DFT results

At the ωB97M-V/SMD//B3LYP-D4 level, the fourth transition state in the aqueous cleavage of the Ge-N bond of GeF3-NH2 (a cluster model of the oxidised surface of a nitride of Ge) by HF2⁻ (3 further explicit waters, etchant at 1 mol/L, associative path; at this point: Ge-F forms and H transfer) shows a WBI(Ge–N_leaving) of 0.51, an IAO-derived charge of the germanium center of 1.84 e, an IAO atomic charge on the departing N atom of -0.75 e and a WBI(Ge–F, forming) of 0.07.